{"formula": "c-boron nitride", "case": "substitutional C on the N site, charge -1, no free-carrier scattering, 1e20 defects/cm³", "xc": "PBEsol (partly with r2SCAN force constants) + T-matrix and Boltzmann transport", "remark": "the same calculation in r2SCAN missed its lab check on dopants that give free carriers; the defect's scattering is probably a little low", "κ_lat at room temperature with the defect modeled as a pure force-constant perturbation [W/m-K]": 849}
{"formula": "α-Al2O3", "sg": "R-3c", "case": "Ba on Al's site, charge -1, Ba relaxed off the site, no free-carrier scattering, 1e20 defects/cm³", "xc": "HSE06 (partly with r2SCAN force constants) + T-matrix and Boltzmann transport", "remark": "the same calculation in r2SCAN missed its lab check on dopants that give free carriers; the defect's scattering is probably a little low", "lattice thermal conductivity perpendicular to the c axis at room temperature [W/m-K]": 24.3, "phonon thermal conductivity parallel to the c-axis at room temperature [W/m-K]": 25.4}
{"formula": "4H-carborundum", "sg": "P63mc", "case": "substitutional Sn on the Si site, 4H polytype, hexagonal (h) Si site, neutral, 1e20 defects/cm³", "xc": "PBEsol (partly with r2SCAN force constants) + T-matrix and Boltzmann transport", "remark": "the same calculation in r2SCAN missed its lab check; from a small supercell, whose images affect the defect strongly", "lattice thermal conductivity perpendicular to the c axis at room temperature [W/m-K]": 165, "phonon thermal conductivity parallel to the c-axis at room temperature [W/m-K]": 145}
{"formula": "monoclinic hafnium(IV) oxide", "case": "substitutional Be on the Hf site, charge -2, Be relaxed off the site, like an interstitial beside a vacancy, no free-carrier scattering, 1e20 defects/cm³, averaged over directions", "xc": "r2SCAN + T-matrix and Boltzmann transport", "remark": "this method missed its lab check on dopants that give free carriers; the defect's scattering is probably a little low; the host's anharmonic force constants fit less well than usual", "κ_lat at room temperature with the defect modeled as a pure force-constant perturbation [W/m-K]": 9.00}
{"formula": "rutile GeO2", "sg": "P42/mnm", "case": "F on O's site, charge +1, no free-carrier scattering, 1e20 defects/cm³", "xc": "PBEsol (partly with r2SCAN force constants) + T-matrix and Boltzmann transport", "remark": "the same calculation in r2SCAN missed its lab check on dopants that give free carriers; the defect's scattering is probably a little low", "lattice thermal conductivity perpendicular to the c axis at room temperature [W/m-K]": 33.9, "phonon thermal conductivity parallel to the c-axis at room temperature [W/m-K]": 55.1}
{"formula": "β-trisilicon tetranitride", "case": "substitutional C on the N site, 2c (on the threefold axis) N site, charge -1, no free-carrier scattering, 1e20 defects/cm³, averaged over directions", "xc": "HSE06 (partly with r2SCAN force constants) + T-matrix and Boltzmann transport", "remark": "the same calculation in r2SCAN missed its lab check on dopants that give free carriers; the defect's scattering is probably a little low; the change in the bonds probably reaches beyond the atoms calculated; this method makes the pure crystal's conductivity far too high", "lattice thermal conductivity κ_L at room temperature for a boundary mean free path of 20 nm [W/m-K]": 23.9, "lattice thermal conductivity κ_L at room temperature for a boundary mean free path of 100 nm [W/m-K]": 59.9, "lattice thermal conductivity κ_L at room temperature for a boundary mean free path of 1000 nm [W/m-K]": 124}
{"formula": "cubic boron monoarsenide", "case": "substitutional O on the As site, charge +1, O relaxed off the site, no free-carrier scattering", "xc": "HSE06 (partly with r2SCAN force constants) + T-matrix and Boltzmann transport", "remark": "the same calculation in r2SCAN missed its lab check on dopants that give free carriers; from a small supercell, whose images affect the defect strongly", "κ_lat(300 K) at a defect concentration of 1×10¹⁷ cm⁻³ [W/m-K]": 1560, "lattice thermal conductivity at room temperature for a defect concentration of 1 × 10¹⁸ cm⁻³ [W/m-K]": 1160, "κ_ph (T = 300 K, n_def = 1 × 10¹⁹ cm⁻³) [W/m-K]": 395, "lattice contribution to the thermal conductivity at room temperature with 1 × 10²⁰ defects per cm³ [W/m-K]": 105}
{"formula": "ZnInGaO4", "sg": "R3m", "case": "P on O's site, ordered model, (3 Ga + 1 Zn)-coordinated O site, charge +1, P relaxed off the site, no free-carrier scattering, 1e20 defects/cm³, averaged over directions", "xc": "r2SCAN + T-matrix and Boltzmann transport", "remark": "this method missed its lab check on dopants that give free carriers; the real, disordered material conducts heat much less well", "lattice thermal conductivity at room temperature with defect scattering from the mass difference only [W/m-K]": 24.6}
{"formula": "MgO", "sg": "Fm-3m", "case": "interstitial Al, charge +3, no free-carrier scattering, 1e20 defects/cm³", "xc": "r2SCAN + T-matrix and Boltzmann transport", "remark": "this method missed its lab check on dopants that give free carriers; the defect's scattering is probably a little low", "LTC at room temperature with the defect modelled as massless and altering only the interatomic force constants [W/m-K]": 31.7}
{"formula": "zinc-blende GeSi", "case": "N in an interstitial position, ordered model, charge -1, no free-carrier scattering, 1e20 defects/cm³", "xc": "HSE06 (partly with r2SCAN force constants) + T-matrix and Boltzmann transport", "remark": "the same calculation in r2SCAN missed its lab check on dopants that give free carriers; from a small supercell, whose images affect the defect strongly; the real, disordered material conducts heat much less well", "LTC at room temperature with the defect modelled as massless and altering only the interatomic force constants [W/m-K]": 51.8}
{"formula": "gallium mononitride (GaN)", "case": "substitutional Ti on the Ga site, charge +1, no free-carrier scattering, 1e20 defects/cm³", "xc": "HSE06 (partly with r2SCAN force constants) + T-matrix and Boltzmann transport", "remark": "the same calculation in r2SCAN missed its lab check on dopants that give free carriers; the defect's scattering is probably a little low; from a small supercell, whose images affect the defect strongly", "lattice thermal conductivity perpendicular to the c axis at room temperature [W/m-K]": 186, "phonon thermal conductivity parallel to the c-axis at room temperature [W/m-K]": 177}
{"formula": "aluminium nitride (AlN)", "case": "substitutional Na on the Al site, charge -2, no free-carrier scattering, averaged over directions", "xc": "PBEsol (partly with r2SCAN force constants) + T-matrix and Boltzmann transport", "remark": "the same calculation in r2SCAN missed its lab check on dopants that give free carriers; the defect's scattering is probably a little low", "κ_lat(300 K) at a defect concentration of 1×10¹⁷ cm⁻³ [W/m-K]": 312, "lattice thermal conductivity at room temperature for a defect concentration of 1 × 10¹⁸ cm⁻³ [W/m-K]": 307, "κ_ph (T = 300 K, n_def = 1 × 10¹⁹ cm⁻³) [W/m-K]": 271, "lattice contribution to the thermal conductivity at room temperature with 1 × 10²⁰ defects per cm³ [W/m-K]": 159, "κ_lat(300 K) at a defect concentration of 1×10²¹ cm⁻³ [W/m-K]": 58.7}